| formula | symmetry | system | functional | remark | mean electron mass [m_e] |
|---|---|---|---|---|---|
| Cd4SSe2Te | Cm | - | DFT (PBE) | - | 0.06 |
| AlB7N8 | Amm2 | - | GFN1-xTB (tight binding) | doubtful: it relaxed to a cell whose proportions differ from the given one's by over 8% | 1.08 |
| Li4AgI5 | R-3m | - | DFT (PBE) | - | 0.64 |
| AlIn2P2As | P3m1 | +1.5% biaxial strain parallel to (0001) | AM05 | - | 0.05 |
| 2H-WSe2 | - | biaxially strained by +1.5% in the (0001) plane, cell otherwise fixed | GFN1-xTB (tight binding) | - | 0.68 |
| Hf3Si3N8 | R3 | - | DFT (PBEsol) | - | 0.99 |
| Cd6STe5 | P-4m2 | - | DFT-LDA | - | 0.04 |
| Hf3Sn4GeN8 | Pm | -0.5% biaxial strain parallel to (100) | DFT-LDA | - | 0.44 |
| cubic PbCsBr3 | Pm-3m | +1.5% [001]/[110] shear strain | DFT (PBEsol) | - | 0.19 |
| Cu2K3Rb3O2 | P-4m2 | - | DFT (PBEsol) | doubtful: the gap is so narrow that the bands may be inverted | 0.32 |
| Zr3HfO8 | P4/mmm | at 1.5 GPa | r²SCAN+SOC | - | 0.90 |
| ordered In0.5Ga1.5O3 | R3 | biaxially strained by +2.4% in the (0001) plane, cell otherwise fixed | DFT (PBEsol) | - | 0.17 |
| TiZrPb2O6 | Pmm2 | - | DFT (PBEsol) | doubtful | 1.00 |
| TiGeSi2N4O2 | P1 | - | LAK | doubtful | 1.71 |
| HgNa2O2 | I4/mmm | +0.8% biaxial strain parallel to (001) | WC | - | 0.55 |
| ZrHfCaBaO6 | F-43m | - | r2SCAN meta-GGA | - | 0.52 |